Q: What does HSE06 hybrid DFT give for the B–Ga complex (B<sub>Ga</sub>–Ga<sub>i</sub>) in Ga1 N1 (charge 0, spin 1/2, about Cs symmetry, nucleus: Ga with 4 N at 1.97 to 2.01 Å, 2.5 Å from the atom with the most spin) (remark: the isotropic part lacks core polarization)?
A: The Fermi contact term for ⁶⁹Ga is 27.3 MHz and the anisotropic part (A∥ − a<sub>iso</sub>)/2 of the ⁶⁹Ga hyperfine interaction is 4.61 MHz.

Task: estimate the r2SCAN on HSE06 geometries result for Ga-site Au (Au<sub>Ga</sub>) in As1 Ga1 (charge +1, spin 3/2, about C3v symmetry, nucleus: Ga with 4 As at 2.45 to 2.46 Å, 4.03 Å from the atom with the most spin, mean of 6 alike) (remark: the ground state is unsure; the isotropic part lacks core polarization; in a test radical the isotropic part was over 25% off the all-electron value).
Answer: Fermi contact term for ⁶⁹Ga -6.74 MHz and anisotropic part (A∥ − a<sub>iso</sub>)/2 of the ⁶⁹Ga hyperfine interaction 1.75 MHz

Task: estimate the PBEsol on HSE06 geometries result for the Ti–H complex (Ti<sub>Ga</sub>–H<sub>i</sub>) in beta-Ga<sub>2</sub>O<sub>3</sub> in C2/m (charge +1, spin 1/2, on the Ga site with 6 O at a mean 2.00 Å, about C1 symmetry, nucleus: Ga with 6 O at 1.92 to 2.13 Å, 3.19 Å from the atom with the most spin) (remark: the isotropic part lacks core polarization).
Answer: Fermi contact term for ⁶⁹Ga 172 MHz and anisotropic part (A∥ − a<sub>iso</sub>)/2 of the ⁶⁹Ga hyperfine interaction 0.91 MHz

Task: estimate the HSE06 hybrid DFT result for the Cd–vacancy complex (Cd<sub>Ga</sub>–V<sub>P</sub>) in Ga1 P1 (charge +1, spin 1/2, about Cs symmetry, nucleus: Ga with 3 P at 2.31 to 2.32 Å, 4.3 Å from the atom with the most spin) (remark: this charge is never the stable one; the isotropic part lacks core polarization).
Answer: Fermi contact term for ⁶⁹Ga 31.6 MHz and anisotropic part (A∥ − a<sub>iso</sub>)/2 of the ⁶⁹Ga hyperfine interaction 24.2 MHz

Task: estimate the r2SCAN on HSE06 geometries result for the F–Ga complex (F<sub>O</sub>–Ga<sub>Zr</sub>) in m-ZrO<sub>2</sub> (charge -1, spin 1/2, on the O site with 3 Zr at a mean 2.09 Å, about C1 symmetry, nucleus: Ga with 3 O at 1.92 to 2.07 Å, part of the defect and with the most spin) (remark: this charge is never the stable one; the isotropic part lacks core polarization; in a test radical the isotropic part was over 25% off the all-electron value).
Answer: Fermi contact term for ⁶⁹Ga 7312 MHz and anisotropic part (A∥ − a<sub>iso</sub>)/2 of the ⁶⁹Ga hyperfine interaction 41.7 MHz

Q: What does r2SCAN on HSE06 geometries give for the Ga–vacancy complex (Ga<sub>Al</sub>–V<sub>O</sub>) in corundum (Al<sub>2</sub>O<sub>3</sub>) (charge -1, spin 1/2, about C1 symmetry, nucleus: Ga with 3 O at 1.99 to 2.21 Å, part of the defect and with the most spin) (remark: the isotropic part lacks core polarization; in a test radical the isotropic part was over 25% off the all-electron value)?
A: The Fermi contact term for ⁶⁹Ga is 681 MHz and the anisotropic part (A∥ − a<sub>iso</sub>)/2 of the ⁶⁹Ga hyperfine interaction is 116 MHz.